Simulation summary

## vitreous SiO2, one Kr atom, at the bottleneck of one simulation cell, within a ring of 9 Si and 9 O, centered 2.58 Å from the nearest atom of the unperturbed glass, shortest contact Kr···O 2.84 Å
transition-state theory on r2SCAN+rVV10 results
remark: not checked against measurements; a learned potential made the glass; uncertain by an order of magnitude or more
log₁₀ gas permeability in mol·m/(m²·s·Pa), that cell, dilute limit, 200 °C: -17.7
log₁₀ gas permeability in mol·m/(m²·s·Pa), that cell, dilute limit, 400 °C: -16.6
log₁₀ gas permeability in mol·m/(m²·s·Pa), that cell, dilute limit, 900 °C: -15.4